Within GGA-PBEsol, LaCuPb (space group P6_3mc) is found to have an enthalpy of formation of -0.44 eV atom⁻¹.
Within AM05, KSnH (space group P2_1/m) (remark: doubtful: it includes the strain energy of another functional's geometry) is found to have an enthalpy of formation of -0.18 eV atom⁻¹.
Within optB88-vdW, Mg4GaSn5 (space group P4/mmm) (remark: doubtful: it includes the strain energy of another functional's geometry) is found to have an enthalpy of formation of -0.08 eV atom⁻¹.
Within TPSS, BaPbHgO2I2 (space group Cm) (remark: doubtful: it includes the strain energy of another functional's geometry) is found to have an enthalpy of formation of -1.35 eV atom⁻¹.
RbCuCrTe2 (space group I-4m2) was studied in GGA-PBEsol, where its enthalpy of formation equals -0.31 eV atom⁻¹.
Within WC, CoNi3SiGe (space group P3m1) (remark: doubtful: it includes the strain energy of another functional's geometry) is found to have an enthalpy of formation of -0.40 eV atom⁻¹.
Ca2PtO4 (space group Cmmm) was studied in r²SCAN, where its enthalpy of formation equals -2.23 eV atom⁻¹.
Within GGA-PBEsol, MgTiZnGa (space group Pmmm) is found to have an enthalpy of formation of -0.28 eV atom⁻¹.
Within RPA@r2SCAN, Ba2MoWO8 (space group I-4) is found to have an enthalpy of formation of -2.73 eV atom⁻¹.
Within PET-OMat-S (machine-learned potential), RbSnTe2 (space group I4/mcm) is found to have an enthalpy of formation of -0.57 eV atom⁻¹.
Within PET-OMat-S (machine-learned potential), Ni2N (space group P42/mnm) is found to have an enthalpy of formation of 0.19 eV atom⁻¹.
OF2 (space group Pnma) was studied in r2SCAN+D3(BJ), where its enthalpy of formation equals -0.01 eV atom⁻¹.
ScBi3Sb2S9 (space group P3m1) was studied in r2SCAN+D3(BJ), where its enthalpy of formation equals -0.69 eV atom⁻¹.
HfPt2Ni (space group I4/mmm) was studied in RPA@r2SCAN (remark: doubtful: it includes the strain energy of another functional's geometry), where its enthalpy of formation equals -0.88 eV atom⁻¹.
Within LDA, PdAuIn4 (space group P4/mmm) (remark: doubtful: it includes the strain energy of another functional's geometry) is found to have an enthalpy of formation of -0.34 eV atom⁻¹.
C8H6I2N2 (space group Pca2_1) was studied in LDA (remark: doubtful: it includes the strain energy of another functional's geometry), where its enthalpy of formation equals -0.06 eV atom⁻¹.
Within OFR2, Mn3In2Si (space group Cmmm) (remark: doubtful: it includes the strain energy of another functional's geometry) is found to have an enthalpy of formation of 0.05 eV atom⁻¹.
Mg4Au3Pb (space group R-3m) was studied in r2SCAN+rVV10 (remark: doubtful: it includes the strain energy of another functional's geometry), where its enthalpy of formation equals -0.43 eV atom⁻¹.
Within HSE, ordered Cs0.5K2.5Sb (space group P3m1) (remark: doubtful: it includes the strain energy of another functional's geometry) is found to have an enthalpy of formation of -0.45 eV atom⁻¹.
BaHfTa2O8 (space group P-3m1) was studied in vdW-DF-C09, where its enthalpy of formation equals -3.20 eV atom⁻¹.
Measurements on CuGaTe2 (I-42d) find a formation enthalpy of -168.2 kJ/mol. chalcopyrite CuGaTe2 was studied in GGA-PBEsol, where its enthalpy of formation equals -0.22 eV atom⁻¹.
Within HSE, Ca5In (space group C2/m) is found to have an enthalpy of formation of -0.15 eV atom⁻¹.
Au2AgPd2Zn2 (space group C2/m) was studied in r²SCAN, where its enthalpy of formation equals -0.28 eV atom⁻¹.
TiSSe (space group I2_12_12_1) was studied in GGA-PBEsol, where its enthalpy of formation equals -0.91 eV atom⁻¹.